DFT results

At the r2SCAN, against HSE06's band edges level, O vacancy in La2Sn2O7 (space group Fd-3m) shows a O vacancy's donor level below the conduction-band bottom of 1.60 eV and a defect's deepest level, from the nearer band edge of 1.60 eV.